DFT results

According to r2SCAN, an O atom (bonded to 1 In and 3 Zn; 3.52 Å from the defect) at interstitial H (charge +1; as a hydroxyl; nearest metals Zn at 2.2 Å, Ga at 2.3 Å, In at 2.4 Å, In at 2.6 Å and Zn at 2.7 Å) in amorphous InGaZnO4 (remark: such values missed their lab check; a learned potential made the glass) has a ¹⁷O NMR quadrupolar coupling parameter C_Q of 1.85 MHz and an EFG asymmetry parameter η of 0.29. At the HSE06 level, Fe on Ga's site in beta-Ga2O3 (C2/m) (in its lowest form at each charge) (remark: the spin is unsure; not checked against measurements) shows a (0/1+) level relative to the valence band maximum of 0.64 eV, a pressure coefficient of the energy separation from the VBM up to the (+1/0) level of 18 meV/GPa and a d[E_C − ε(+1/0)]/dP of 29 meV/GPa. At the transition-state theory on r²SCAN+rVV10 level, the reaction Zr-O + NH3 → Zr-NH2 + H-O of one molecule with one Zr-O bond in a-ZrO₂ (at one 2.02 Å bond picked as typical, with the attacked Zr bonded to 7 O, and the leaving O to 3 Zr at angles of 107° and 145° to the bond) (remark: not checked against measurements; a learned potential made the glass; other bonds change too; the search is unsure in glasses with a metal; includes the molecule's move from another atom, where it may react more easily; rough, as the saddle's unstable mode wasn't resolved; the attacked bond doesn't fully break; no tunnelling or back reaction) shows an intrinsic rate constant at 400 °C with the molecule in place at the bond (log10 of the value in s⁻¹) of 6.0 and an intrinsic rate constant at 900 °C with the molecule in place at the bond (log10 of the value in s⁻¹) of 9.1. At the CCSD(T)//ωB97X-D3(BJ) level, the gas-phase dissociative ionization e⁻ + TeEtCl → TeCl⁺ + C2H5 + 2 e⁻ (remark: not checked against measurements) shows a 0 K thermochemical limit for the reaction of 11.03 eV.